First-principles data

compound	space group	functional	result
tetragonal VNiRh2	P4/mmm	r²SCAN	formation energy from the elements -0.35 eV per atom
orthorhombic La5CoSn2	Pbam	r²SCAN	orbital-resolved DOS at E_F for La 5d (eV⁻¹ per La atom) 0.51; orbital-resolved DOS at E_F for La 4f (eV⁻¹ per La atom) 0.044; orbital-resolved DOS at E_F for Co 3d (eV⁻¹ per Co atom) 0.18; orbital-resolved DOS at E_F for Sn 5s (eV⁻¹ per Sn atom) 0.004; orbital-resolved DOS at E_F for Sn 5p (eV⁻¹ per Sn atom) 0.11
LaCoH6	R-3m	r²SCAN	electric field gradient (EFG) V_zz at lanthanum nuclei 6.65 ×10²¹ V/m²; asymmetry parameter η of the La EFG tensor 0.00; La quadrupolar coupling constant C_Q (absolute value) 33.1 MHz; highest zero-field quadrupole resonance frequency of the La nuclei 7.10 MHz; electric field gradient (EFG) V_zz at cobalt nuclei -2.21 ×10²¹ V/m²; asymmetry parameter η of the Co EFG tensor 0.00
monoclinic Rb8Ru3O8	C2/m	r2SCAN+rVV10	density of states at the Fermi level 0.55 per eV per atom
monoclinic Y3Zn2Ge4	C2/m	r²SCAN	average Bader volume of Y 16.5 Å^3; average Bader volume of Zn 16.1 Å^3; average Bader volume of Ge 25.2 Å^3
Zr5Te8	C2/m	r2SCAN+rVV10	elastic stiffness C11 82.5 GPa; elastic stiffness C12 35.3 GPa; elastic stiffness C13 33.6 GPa; elastic stiffness C22 92.6 GPa; elastic stiffness C23 28.7 GPa; elastic stiffness C33 95.8 GPa
orthorhombic TmNiAl2	Cmcm	r²SCAN	L* 78; redness (a*) 2; b* 0.00; C* 2
V2S3	P21/c	HSE06	theoretical direct band gap 0.37 eV
monoclinic In2CrF4	P2/m	r2SCAN+U+rVV10	average Bader volume of In 23.8 Å^3; average Bader volume of Cr 10.2 Å^3; average Bader volume of F 14.1 Å^3
Rb5IrO6	C2/m	r²SCAN	magnetization 0.10 T; DOS spin polarization at E_F 100 %
Bi2AlSe2BrCl4	P-1	r2SCAN shifted to the HSE06 gap with spin–orbit coupling	n(589 nm) nearly ⊥ ab 2.61; real part of the refractive index at 589 nm with the electric field 20° off the a axis 3.02; b-axis refractive index at 589 nm 3.53
rhombohedral Y8CAs3Se4	R-3m	r²SCAN	real part of the dielectric constant at a wavelength of 633 nm 6.3; imaginary dielectric function ε_2(633 nm) 1.8